Task: estimate the GGA-PBE result for PdPb2(101) [I4/mcm] (d_slab = 9.1 Å).
Answer: workfunction 3.92 eV

Q: What does GGA-PBE give for Zr2TiN3(10-10) [P-3m1] (d_slab = 8.2 Å)?
A: The workfunction is 3.69 eV.

Task: estimate the LDA result for the (001) surface of Sr2CuO4 [I4/mmm] (6.0 Å film).
Answer: workfunction 4.10 eV

Task: estimate the GGA-PBE result for beta-tin(110) [I41/amd] (d_slab = 8.4 Å).
Answer: workfunction 4.34 eV
When Sn (I41/amd) is measured, the work function is 4.39 eV (approximate, photoelectric threshold).

Task: estimate the optB86b-vdW result for ZrTiGe2Si2(100) [C2] (d_slab = 10.9 Å).
Answer: workfunction 4.20 eV

Task: estimate the GGA-PBEsol result for Pd2AuSn2(11-20) [P3m1] (d_slab = 6.7 Å).
Answer: workfunction 4.55 eV

Task: estimate the LDA result for ordered TiSi0.5Ge0.5(100) [Pmn21] (d_slab = 9.2 Å).
Answer: workfunction 4.17 eV

Task: estimate the revPBE result for B2 ruthenium aluminide(110) [Pm-3m] (d_slab = 12.5 Å).
Answer: workfunction 4.61 eV